Computed values

Zn2Al3MnS8 (R-3m); DFT-PBEsol; formation energy per atom: -0.96 eV atom⁻¹
NbAu (Cmme); DFT-r2SCAN; D(E) averaged from about 0.2 eV below to about 0.2 eV above E_F: 0.633 states/eV per atom; average v_F: 5.253 10⁵ m/s
Mn2Bi3, (0001)-cut slab, about 9 Å thick, with Ti for the outermost Mn; AM05 (remark: doubtful: the result may owe much to the strain of another method's geometry); magnetic moment per atom: 0.46 μB per atom
TiPdTe4 (P-3m1), Ni_Pd defect, 1 in 4; HSEsol; D(E) averaged from about 0.4 eV below to about 0.4 eV above E_F: 0.450 states/eV per atom